(000-1) face of 4H-SiC with one H on each top C atom, after adsorbing 2.0 H atoms per nm², removal of one surface atom as SiH(g), periodic surface cell, 0.98 nm² in area
functional: rev-vdW-DF2//r²SCAN+rVV10
remark: not checked against measurements; a rebuilt layer, which a real surface needn't reach; an upper bound; on the hexagonally stacked one of this polytype's two terraces
E_rem, lowest value among the sites found, any ligands sourced from the surface: 9.13 eV